Formula	Space group	System	Functional	Remark	Result
Zn2MgSrF8(100)	Cmmm, #65	film thickness 10.1 Å	HLE17	-	ionization potential (IP) 10.3 eV
VW2Cr3	P4/mmm	(110) surface, 8.4 Å film	r2SCAN	-	work function Φ 4.9 eV
Bi6As2SbS11	Cm, #8	middle dopant pair	TM	-	theoretical largest energy gap near the Fermi level 0.608 eV; theoretical highest occupied to lowest unoccupied eigenvalue gap 0.608 eV
Al4ScYN6	Pm, #6	-	HSE06	doubtful: it includes the strain energy of another functional's geometry	enthalpy of mixing ΔH_mix from the P2/m end members YSc5N6 and YAl5N6 93.93 meV atom⁻¹
HfSc4N4	R-3m, #166	neutral missing N atom (v_{N}) (next to 3 Hf and 3 Sc), 36-atom host supercell, chemical potentials taken from the elemental phases	r2SCAN	doubtful	defect formation enthalpy ΔHf 4.4 eV
YPtNi	P-62m	(10-10) surface, 17.6 Å film	TM	doubtful: it includes the strain energy of another functional's geometry	surface energy per unit area 2.0 J/m^2
Ag8Ni(110)	I4/mmm, #139	film thickness 12.0 Å	r2SCAN	-	mean density of states in a window of roughly ±0.2 eV centred on EF 0.306 states/eV per atom
Pb4CdTe5	C2/m	Al substituting for Pb (site 2 of 2), 1 in 12	PBEsol	-	lattice parameter a 7.727 angstrom; length of lattice vector b 4.479 angstrom; lattice parameter c 18.34 angstrom; ⟨d⟩ from the doped site to its 6 NNs 2.911 angstrom; change in average atomic volume -2.013 %
Ca2SrBa3	P4/mmm, #123	-	PET-OMat-S (machine-learned potential)	-	shear modulus (VRH average) 5.58 GPa; E_Hill 14.21 GPa; elastic stiffness c11 14.53 GPa; elastic stiffness c12 9.67 GPa; elastic stiffness c13 9.12 GPa; elastic stiffness c33 11.07 GPa
Mo6VNb	P4/mmm, #123	Re substituting for Mo (Re_{Mo}) (site 2 of 3), substitution level 1/24	MACE-MPA-0 (machine-learned potential)	-	energy of substitution -0.1 eV
Pd2Co	Immm, #71	-	r2SCAN	without LO-TO splitting	highest-frequency Γ mode without LO–TO splitting 219 cm-1
CaSnO3	R-3	Au substituting for Sn, 12.5% Au	r2SCAN+rVV10	-	total magnetic moment per cell 1 μ_B; largest local magnetic moment (spin contribution) 0.362 μ_B
pyrite-type GeN2	-	Re substituting for Ge (Re_{Ge}), substitution level 1/8	r2SCAN	-	total magnetic moment per cell 3 μ_B
Zn3Cu2Au3	P-62m, #189	-	PBEsol	-	lowest zone-center optical phonon frequency (negative if imaginary) 51.00 cm-1
AlGa3Sc2N6(100)	C2/m, #12	film thickness 13.6 Å	rev-vdW-DF2	doubtful: it includes the strain energy of another functional's geometry	surface energy per unit area 2.3 J/m^2
InPtF6	P-1, #2	-	HSE06	-	mean density of states in a window of roughly ±0.4 eV centred on EF 0.302 states/eV per atom
Au6Mg	P4/mmm, #123	neutral missing Au atom (v_{Au}) (12-fold site), 28-atom host supercell	MS1	-	mean density of states in a window of roughly ±0.4 eV centred on EF 0.281 states/eV per atom
Ni3Fe2Mn2	R3m, #160	-	rVV10	-	mean density of states in a window of roughly ±0.4 eV centred on EF 1.619 states/eV per atom; DOS spin polarization near EF -11.30 %; largest local magnetic moment (spin contribution) 2.584 μ_B
Pt4Ni4Fe	I4/mmm, #139	-	PET-OMat-S (machine-learned potential)	-	E_form -0.1 eV atom⁻¹
YFrO2	P63/mmc, #194	-	HSE06	-	theoretical E_gap 4.0 eV
Rh4Cr3(100)	I4/mmm, #139	film thickness 3.9 Å	r2SCAN	-	average nearest-neighbor distance ⟨dNN⟩ 2.307 angstrom; geometric slab thickness excluding atomic radii 2.567 angstrom; minimum atomic pair distance r_min 1.763 angstrom
CuNiZr4	I422, #97	neutral Zr-on-Ni antisite defect (Zr_{Ni}), 24-atom host supercell, chemical potentials taken from the elemental phases	HSE06	doubtful: it includes the strain energy of another functional's geometry	defect formation enthalpy ΔHf 2.0 eV
TlBa2KI6	R3, #146	neutral missing Ba atom (v_{Ba}) (site 2 of 2), 30-atom host supercell, chemical potentials taken from the elemental phases	HSE06	-	defect formation enthalpy ΔHf 6.9 eV
BaSrBiF2	I4mm	-	SevenNet-0 (machine-learned potential)	-	lowest zone-center optical phonon frequency (negative if imaginary) 50.18 cm-1